Computed values

Crystal	System	Method	Remark	Mo 3d5/2 binding energy (referenced to the Fermi level, calibrated to one measured line) [eV]	Mo 3d5/2 core-level shift with respect to the substrate line [eV]
bare (110)-oriented molybdenum surface	surface Mo atom (bonded to 10 Mo, and to C and Co of the adsorbate; level with the adsorbate-free surface's top heavy atom) beside the adsorbed product of the step CCTBA → CO* + C11H10Co2O5* (CCTBA dissociates at its Co-C bond), coverage 0.89 per nm²	RPBE ΔSCF on r2SCAN+rVV10 geometries	its lab check passed, but had no case like this; the product may have lower forms	227.77	-0.12